Calculated properties

Formula & Case & Method & Remark & Result \\
\hline
hydroxylated monoclinic HfO2(001), with 7.6 bridging OH per nm² & F atom (bonded to Hf of the surface) of reacted ClF3 (split into ClF2 (on Hf and O) and F (on Hf)), coverage 0.95 per nm² & HSE06 ΔSCF on r²SCAN+rVV10 geometries & its lab check passed, but had no case like this; other products may be lower & binding energy E$_b$ of the fluorine 1s level with respect to the vacuum level of the surface without adsorbates (calibrated to one measured line) 688.59 eV \\
bare TiN(100) surface & F atom (bonded to C, and to Ti of the surface) of intact adsorbed CH3F, adsorption density 0.86 nm⁻² & r²SCAN ΔSCF on r²SCAN+rVV10 geometries & its lab check passed, but had no case like this & binding energy of the F 1s photoemission line (zero at the Fermi level, calibrated using one measured line) 688.06 eV \\
clean Si$_{0.5}$Ge$_{0.5}$(100)-p(2×2) with buckled dimers & F atom (bonded to Si of the surface; one of 2 alike) of reacted F2 (split into 2 × F (on Si)), adsorption density 0.82 nm⁻² & HSE06 ΔSCF on r²SCAN+rVV10 geometries & one random arrangement of the alloy; other products may be lower & binding energy E$_b$ of the fluorine 1s level with respect to the vacuum level of the surface without adsorbates (calibrated to one measured line) 689.93 eV \\
bare, unpassivated ($\bar{1}$11) surface of the monoclinic polymorph of ZrO$_2$ & F atom (bonded to 3 Zr of the surface) of reacted CF2 (split into CF (on O and Zr) and F (on Zr)), adsorption density 0.75 nm⁻² & r²SCAN ΔSCF on r²SCAN+rVV10 geometries & its lab check passed, but had no case like this; other products may be lower & binding energy E$_b$ of the fluorine 1s level with respect to the vacuum level of the surface without adsorbates (calibrated to one measured line) 688.98 eV \\
bare anatase TiO2(101) & F atom (in F3Si; bonded to Si, and to Ti of the surface) of reacted SiF4 (split into F3Si (on O and Ti) and F (on Ti)), coverage 0.86 per nm² & r²SCAN ΔSCF on r²SCAN+rVV10 geometries & its lab check passed, but had no case like this; other products may be lower & binding energy E$_b$ of the fluorine 1s level with respect to the vacuum level of the surface without adsorbates (calibrated to one measured line) 692.77 eV \\
bare β-Si3N4(0001) & F atom (in F3W; bonded to W; one of 2 alike) of the adsorbed product of the step WF5* → WF4* + F* (earlier: WF6 dissociates at its bond to F), coverage 0.67 per nm² & HSE06 ΔSCF on r²SCAN+rVV10 geometries & its lab check passed, but had no case like this; the surface is metastable, as it has a lower form; the product may have lower forms; less sure, as electrons probably drifted into a level that the hole pulls down & binding energy E$_b$ of the fluorine 1s level with respect to the vacuum level of the surface without adsorbates (calibrated to one measured line) 689.75 eV \\
AlN(0001), with three F for every four top Al atoms & surface F atom (bonded to Al; 0.1 Å below the adsorbate-free surface's top heavy atom; F-Al 1.67 Å; one of 2 alike) beside intact adsorbed aniline, coverage 1.00 per nm² & PBEsol ΔSCF on r²SCAN+rVV10 geometries & its lab check passed, but had no case like this; the slab has an unscreened polarization field; the slab's own field lowers the top's lines by roughly 0.55 eV against the substrate's; a bond of the surface opens & binding energy E$_b$ of the fluorine 1s level with respect to the vacuum level of the surface without adsorbates (calibrated to one measured line) 690.69 eV \\
bare hexagonal La$_2$O$_3$(0001) surface & F atom (in F4S; bonded to S, and to La of the surface; F-S 1.85 Å, F-surface La 2.73 Å) of reacted SF6 (split into F4S (on La) and 2 × F (on La)), adsorption density 0.83 nm⁻² & HSE06 ΔSCF on r²SCAN+rVV10 geometries & its lab check passed, but had no case like this; other products may be lower; a little less sure, as it converged slowly & binding energy E$_b$ of the fluorine 1s level with respect to the vacuum level of the surface without adsorbates (calibrated to one measured line) 689.74 eV \\
fluorinated bixbyite In$_2$O$_3$(111) with a bridging fluorine density of 3.4 × 10¹⁴ cm⁻² & F atom (in F5Mo; bonded to Mo, and to In of the surface; F-Mo 1.95 Å, F-surface In 2.23 Å) of reacted MoF6 (split into F5MoO (with O from the slab, on In) and F (on In)), adsorption density 0.56 nm⁻² & PBEsol ΔSCF on r²SCAN+rVV10 geometries & its lab check passed, but had no case like this; other products may be lower & binding energy E$_b$ of the fluorine 1s level with respect to the vacuum level of the surface without adsorbates (calibrated to one measured line) 691.19 eV \\